Task: estimate the PET-MAD-S 1.6 (machine-learned potential) result for AgCuAl2 [P-6m2] (-1% biaxial strain in the (0001) plane).
Answer: min. optical phonon freq. at Γ (imag. as negative) 66.02 1/cm

Q: What does PET-OMAD-S (machine-learned potential) give for CaLa2Sc [P-3m1]?
A: The min. optical phonon freq. at Γ (imag. as negative) is 23.86 1/cm.